According to r²SCAN, one additional F atom incorporated in an amorphous Ru₇₂B₂₈ matrix (mean across supercells, equilibrium occupancy θ = 0.5 at the most stable site, ideal F₂ gas) (remark: not checked against measurements; a most stable site has a host atom moved to another place, and a lower one may have been missed; a site's energy may be too low, if the glass itself settled; a learned potential made the glass) has a log₁₀(p/bar) of the gas at 25 °C of -19.2, a log₁₀(p/bar) of the gas at 100 °C of -13.7 and a log₁₀(p/bar) of the gas at 400 °C of -4.1.
According to RPBE on rescaled r2SCAN geometries, an extra He atom in amorphous WSi2 (mean over cells, most stable site half filled in equilibrium with ideal He gas) (remark: not checked against measurements; a most stable site has a host atom moved to another place, and a lower one may have been missed; a learned potential made the glass) has a log₁₀(p/bar) of the gas at 25 °C of 28.9, a log₁₀(p/bar) of the gas at 100 °C of 24.3 and a log₁₀(p/bar) of the gas at 400 °C of 16.2.
At the RPBE on rescaled r2SCAN geometries level, an extra F atom in amorphous Ta75Si25 (mean over cells, most stable site half filled in equilibrium with ideal F2 gas) (remark: not checked against measurements; a most stable site has a host atom moved to another place, and a lower one may have been missed; a learned potential made the glass) shows a log₁₀(p/bar) of the gas at 25 °C of -51.1, a log₁₀(p/bar) of the gas at 100 °C of -39.0 and a log₁₀(p/bar) of the gas at 400 °C of -17.7.
According to r²SCAN, an extra He atom in amorphous TiN (mean over cells, most stable site half filled in equilibrium with ideal He gas) (remark: not checked against measurements; a learned potential made the glass) has a log₁₀(p/bar) of the gas at 25 °C of 21.3, a log₁₀(p/bar) of the gas at 100 °C of 18.2 and a log₁₀(p/bar) of the gas at 400 °C of 12.6.
According to PBEsol on rescaled r2SCAN geometries, an extra Cl atom in amorphous Ru80P20 (mean over cells, most stable site half filled in equilibrium with ideal Cl2 gas) (remark: not checked against measurements; a most stable site has a host atom moved to another place, and a lower one may have been missed; a site's energy may be too low, if the glass itself settled; a learned potential made the glass) has a log₁₀(p/bar) of the gas at 25 °C of 59.2, a log₁₀(p/bar) of the gas at 100 °C of 49.2 and a log₁₀(p/bar) of the gas at 400 °C of 31.3.
According to RPBE on rescaled r2SCAN geometries, one additional O atom incorporated in an amorphous Ta₄N₅ matrix (mean of cells, lowest-energy site at occupancy 0.5, equilibrated with ideal spin-triplet O₂ gas) (remark: not checked against measurements; a most stable site has a host atom moved to another place, and a lower one may have been missed; a learned potential made the glass) has a log₁₀(p/bar) of the gas at 25 °C of -120.5, a log₁₀(p/bar) of the gas at 100 °C of -94.4 and a log₁₀(p/bar) of the gas at 400 °C of -48.2.
According to PBEsol on rescaled r2SCAN geometries, an extra O atom in amorphous Mo2C (mean over cells, most stable site half filled in equilibrium with ideal triplet O2 gas) (remark: not checked against measurements; a most stable site has a host atom moved to another place, and a lower one may have been missed; a learned potential made the glass) has a log₁₀(p/bar) of the gas at 25 °C of -78.7 and a log₁₀(p/bar) of the gas at 100 °C of -61.0.